surface reaction CH2C(C)C_ads → CH2CC_ads + C_ads over Ru(0001); non-spin-polarized r2SCAN+rVV10//rev-vdW-DF2 (remark: the same calculation in rev-vdW-DF2 missed its lab check; these minima needn't be the lowest); activation barrier of the forward step, referenced to the local minimum just before the saddle point 0.553 eV; reverse barrier height measured from the first local minimum past the saddle point 0.479 eV
AlCl2* decomposition to AlCl* + Cl* on NiAl(110); non-spin-polarized r2SCAN+rVV10//rev-vdW-DF2 (remark: the same calculation in rev-vdW-DF2 missed its lab check; these minima needn't be the lowest); activation barrier of the forward step, referenced to the local minimum just before the saddle point 0.427 eV; reverse barrier height measured from the first local minimum past the saddle point 0.015 eV
the reaction SiC* → C* + Si* on γ-TiAl(110); non-spin-polarized r2SCAN+rVV10//rev-vdW-DF2 (remark: the same calculation in rev-vdW-DF2 missed its lab check; these minima needn't be the lowest); activation barrier of the forward step, referenced to the local minimum just before the saddle point 0.741 eV; reverse barrier height measured from the first local minimum past the saddle point 0.260 eV
dissociation of adsorbed Co(PF3)2 to adsorbed Co(PF3) and PF3 on CoSi2(111); non-spin-polarized r2SCAN+rVV10//rev-vdW-DF2 (remark: the same calculation in rev-vdW-DF2 missed its lab check; these minima needn't be the lowest); activation barrier of the forward step, referenced to the local minimum just before the saddle point 0.880 eV; reverse barrier height measured from the first local minimum past the saddle point 0.279 eV
ring-to-chain isomerization of adsorbed C6 on Rh(111), chain-C6: a chain of bare carbon atoms, ring-C6: a ring of bare carbon atoms; non-spin-polarized r2SCAN+rVV10//rev-vdW-DF2 in VASP (remark: the same calculation in rev-vdW-DF2 missed its lab check; these minima needn't be the lowest); activation barrier of the forward step, referenced to the local minimum just before the saddle point 1.177 eV; reverse barrier height measured from the first local minimum past the saddle point 0.804 eV
the reaction SiH3OC(CH3)(CHC(CH3)(O))* → SiH2OC(CH3)(CHC(CH3)(O))* + H* on NiSi(111); non-spin-polarized r2SCAN+rVV10//rev-vdW-DF2 (remark: the same calculation in rev-vdW-DF2 missed its lab check; these minima needn't be the lowest); activation barrier of the forward step, referenced to the local minimum just before the saddle point 0.165 eV; reverse barrier height measured from the first local minimum past the saddle point 0.015 eV
reaction MoO(OH)N* → MoO2N* + H* on β-Mo2N(001); non-spin-polarized r2SCAN+rVV10//rev-vdW-DF2 in VASP (remark: the same calculation in rev-vdW-DF2 missed its lab check; these minima needn't be the lowest); activation barrier of the forward step, referenced to the local minimum just before the saddle point 1.011 eV; reverse barrier height measured from the first local minimum past the saddle point 0.714 eV
reaction H2O* + I* → HI* + OH* on RhAl(110); non-spin-polarized r2SCAN+rVV10//rev-vdW-DF2 in VASP (remark: the same calculation in rev-vdW-DF2 missed its lab check; these minima needn't be the lowest); activation barrier of the forward step, referenced to the local minimum just before the saddle point 1.335 eV; reverse barrier height measured from the first local minimum past the saddle point 0.018 eV
reaction SiCl2I* → SiCl2* + I* on hexagonal MoSi2(10-11); non-spin-polarized r2SCAN+rVV10//rev-vdW-DF2 in VASP (remark: the same calculation in rev-vdW-DF2 missed its lab check; these minima needn't be the lowest); activation barrier of the forward step, referenced to the local minimum just before the saddle point 0.137 eV; reverse barrier height measured from the first local minimum past the saddle point 0.564 eV
the reaction BHBr* → BH* + Br* on Mo(110); non-spin-polarized r2SCAN+rVV10//rev-vdW-DF2 (remark: the same calculation in rev-vdW-DF2 missed its lab check; these minima needn't be the lowest); activation barrier of the forward step, referenced to the local minimum just before the saddle point 0.067 eV; reverse barrier height measured from the first local minimum past the saddle point 0.550 eV
the reaction SiFI* → SiF* + I* on tetragonal WSi2(112); non-spin-polarized r2SCAN+rVV10//rev-vdW-DF2 in VASP (remark: the same calculation in rev-vdW-DF2 missed its lab check; these minima needn't be the lowest); activation barrier of the forward step, referenced to the local minimum just before the saddle point 0.038 eV; reverse barrier height measured from the first local minimum past the saddle point 0.370 eV
the reaction TaCl3* → TaCl2* + Cl* on ε-TaN(10-11); non-spin-polarized r2SCAN+rVV10//rev-vdW-DF2 (remark: the same calculation in rev-vdW-DF2 missed its lab check; these minima needn't be the lowest); activation barrier of the forward step, referenced to the local minimum just before the saddle point 0.100 eV; reverse barrier height measured from the first local minimum past the saddle point 0.651 eV
surface reaction HI* + Br* → HBr* + I* on the W(110) surface; non-spin-polarized r2SCAN+rVV10//rev-vdW-DF2 in VASP (remark: the same calculation in rev-vdW-DF2 missed its lab check; these minima needn't be the lowest); activation barrier of the forward step, referenced to the local minimum just before the saddle point 0.219 eV; reverse barrier height measured from the first local minimum past the saddle point 0.089 eV
the reaction SiHF* → SiF* + H* on ZrSi2(021); non-spin-polarized r2SCAN+rVV10//rev-vdW-DF2 (remark: the same calculation in rev-vdW-DF2 missed its lab check; these minima needn't be the lowest); activation barrier of the forward step, referenced to the local minimum just before the saddle point 0.004 eV; reverse barrier height measured from the first local minimum past the saddle point 0.041 eV
SiFI* decomposition to SiF* + I* on PtSi(011); non-spin-polarized r2SCAN+rVV10//rev-vdW-DF2 (remark: the same calculation in rev-vdW-DF2 missed its lab check; these minima needn't be the lowest); activation barrier of the forward step, referenced to the local minimum just before the saddle point 0.061 eV; reverse barrier height measured from the first local minimum past the saddle point 0.657 eV
dissociation of adsorbed Al(CH3)2ClF to adsorbed Al(CH3)ClF and CH3 on RuAl(100); non-spin-polarized r2SCAN+rVV10//rev-vdW-DF2 (remark: the same calculation in rev-vdW-DF2 missed its lab check; these minima needn't be the lowest); activation barrier of the forward step, referenced to the local minimum just before the saddle point 0.617 eV; reverse barrier height measured from the first local minimum past the saddle point 0.604 eV
CH2NH* decomposition to CH2N* + H* on IrSi(011); non-spin-polarized r2SCAN+rVV10//rev-vdW-DF2 (remark: the same calculation in rev-vdW-DF2 missed its lab check; these minima needn't be the lowest); activation barrier of the forward step, referenced to the local minimum just before the saddle point 0.883 eV; reverse barrier height measured from the first local minimum past the saddle point 0.745 eV
reaction NH3* + Cl* → NH2* + HCl* on TiSi(210); non-spin-polarized r2SCAN+rVV10//rev-vdW-DF2 in VASP (remark: the same calculation in rev-vdW-DF2 missed its lab check; these minima needn't be the lowest); activation barrier of the forward step, referenced to the local minimum just before the saddle point 1.983 eV; reverse barrier height measured from the first local minimum past the saddle point 0.026 eV
SiH2F* decomposition to SiHF* + H* on Mo3Si(110); non-spin-polarized r2SCAN+rVV10//rev-vdW-DF2 (remark: the same calculation in rev-vdW-DF2 missed its lab check; these minima needn't be the lowest); activation barrier of the forward step, referenced to the local minimum just before the saddle point 0.122 eV; reverse barrier height measured from the first local minimum past the saddle point 0.037 eV
SiClF3* decomposition to SiClF2* + F* on NbSi2(10-12); non-spin-polarized r2SCAN+rVV10//rev-vdW-DF2 in VASP (remark: the same calculation in rev-vdW-DF2 missed its lab check; these minima needn't be the lowest); activation barrier of the forward step, referenced to the local minimum just before the saddle point 0.673 eV; reverse barrier height measured from the first local minimum past the saddle point 0.326 eV
reaction cyclo[CCHCHCHCH]* → CHCHCHCHC* on IrAl(110); non-spin-polarized r2SCAN+rVV10//rev-vdW-DF2 in VASP (remark: the same calculation in rev-vdW-DF2 missed its lab check; these minima needn't be the lowest); activation barrier of the forward step, referenced to the local minimum just before the saddle point 0.764 eV; reverse barrier height measured from the first local minimum past the saddle point 0.134 eV
Ti(NH2)Cl4* decomposition to Ti(NH2)Cl3* + Cl* on TiN(100); non-spin-polarized r2SCAN+rVV10//rev-vdW-DF2 (remark: the same calculation in rev-vdW-DF2 missed its lab check; these minima needn't be the lowest); activation barrier of the forward step, referenced to the local minimum just before the saddle point 0.766 eV; reverse barrier height measured from the first local minimum past the saddle point 1.294 eV
the reaction Hf(NH3)Cl2* → HfCl2* + NH3* on HfN(100); non-spin-polarized r2SCAN+rVV10//rev-vdW-DF2 (remark: the same calculation in rev-vdW-DF2 missed its lab check; these minima needn't be the lowest); activation barrier of the forward step, referenced to the local minimum just before the saddle point 0.910 eV; reverse barrier height measured from the first local minimum past the saddle point 0.436 eV
NH3* dissociation to NH2* + H* at the (211) surface of iridium; non-spin-polarized r2SCAN+rVV10//rev-vdW-DF2 in VASP (remark: the same calculation in rev-vdW-DF2 missed its lab check; these minima needn't be the lowest); activation barrier of the forward step, referenced to the local minimum just before the saddle point 0.897 eV; reverse barrier height measured from the first local minimum past the saddle point 1.569 eV
reaction SiH2OCH(CH3)2* → CH3CH(CH3)O* + SiH2* on C54-TiSi2(131); non-spin-polarized r2SCAN+rVV10//rev-vdW-DF2 in VASP (remark: the same calculation in rev-vdW-DF2 missed its lab check; these minima needn't be the lowest); activation barrier of the forward step, referenced to the local minimum just before the saddle point 0.262 eV; reverse barrier height measured from the first local minimum past the saddle point 0.408 eV
the reaction CHC(C)OH* → CHC(C)O* + H* on Cu(111); non-spin-polarized r2SCAN+rVV10//rev-vdW-DF2 (remark: the same calculation in rev-vdW-DF2 missed its lab check; these minima needn't be the lowest); activation barrier of the forward step, referenced to the local minimum just before the saddle point 1.792 eV; reverse barrier height measured from the first local minimum past the saddle point 0.963 eV
reaction Ni(tmeda)* → Ni* + tmeda* on δ-Ni2Si(100), tmeda: tetramethylethylenediamine; non-spin-polarized r2SCAN+rVV10//rev-vdW-DF2 in VASP (remark: the same calculation in rev-vdW-DF2 missed its lab check; these minima needn't be the lowest); activation barrier of the forward step, referenced to the local minimum just before the saddle point 1.016 eV; reverse barrier height measured from the first local minimum past the saddle point 0.895 eV